Computed values

crystal, space group, case, functional, remark, electron work function [eV]
(110)-oriented AlZnCuPd surface, P4mm, 6.4 Å slab, r2SCAN meta-GGA, -, 4.67
(010)-oriented Fe₃Cr₅ surface, Cmmm, 3.9 Å slab, DFT-LDA, -, 4.42
(110)-oriented V₅Sb₄ surface, I4/m, 13.8 Å slab, DFT-LDA, -, 4.56
Mg2ScSn3, -, "(100) film, about 9 Å thick ({110} on the underlying tetragonal axes), with Zn for the outermost Mg", DFT (PBEsol), -, 4.14
SrNiAl2, R-3m, "(11-20) surface, 12.5 Å film", OFR2, -, 3.42
ZnSr₂Ba₂, -, "film with its surfaces parallel to the (001) planes, film thickness ~13 Å, plane indexed on the ordered lattice, Eu replacing the outermost Sr atoms", r2SCAN meta-GGA, -, 2.71
V5Cu, Cmmm, "(010) surface, 6.0 Å film", vdW-DF-cx, -, 4.40
(110)-oriented AuNiPd₂ surface, P4/mmm, 3.9 Å slab, r2SCAN+rVV10, "doubtful: the run may have ended in a false, metastable or unconverged electronic or spin state", 5.21
(100)-oriented Sc₅SiTe₄ surface, I4/m, 4.5 Å slab, HSE06 hybrid DFT, -, 3.51
(101)-oriented AgHfGe₂ surface, P4/nmm, 3.6 Å slab, v2-sregTM, -, 4.56
(101̄0)-oriented In₃PdCa₃Ge₂ surface, P6̄2m, 18.9 Å slab, HSE06 hybrid DFT, -, 3.27
CaAg2Zn2, I4/mmm, "(100) surface, 4.1 Å film", DFT (PBEsol), -, 3.74
(110)-oriented AlFeCrHf surface, F4̄3m, 4.3 Å slab, DFT-LDA, -, 3.95
(100)-oriented PrTeCl surface, P4/nmm, 6.6 Å slab, DFT (PBEsol), -, 4.90
YSi₂, -, "film with its surfaces parallel to the (110) planes, approx. thickness 8 Å, La instead of the outermost Y", r2SCAN meta-GGA, -, 3.37
(100)-oriented MoP₂ surface, Cmc2₁, 4.7 Å slab, HSE06 hybrid DFT, -, 4.31
(101)-oriented Ir₂V surface, I4₁/amd, 11.2 Å slab, vdW-DF2, -, 5.00
(110)-oriented RhNb₈ surface, I4/mmm, 20.5 Å slab, HSE06 hybrid DFT, -, 4.62
(010)-oriented Cu₅Pt₇ surface, C2/m, 8.1 Å slab, HSE06 hybrid DFT, -, 4.92
Mg2HfZn3, -, "(101) film, about 12 Å thick ({310} on the underlying cubic axes), with In for the outermost Mg", DFT (PBEsol), -, 4.37
(110)-oriented ZrY₂As₃ surface, I4/mmm, 8.4 Å slab, DFT (PBEsol), -, 3.63
Ti3Ru4Al, -, "(100) film, about 9 Å thick ({110} on the underlying cubic axes), with Ag for the outermost Al", HSE06 hybrid DFT, doubtful: this k-mesh is coarse for a metal, 4.58
(100)-oriented Cu₂Y₂O₅ surface, C2/m, 22.9 Å slab, DFT (PBEsol), -, 4.99
(0001)-oriented Al₃Rh surface, P6₃/mmc, 7.7 Å slab, r2SCAN+rVV10, -, 3.74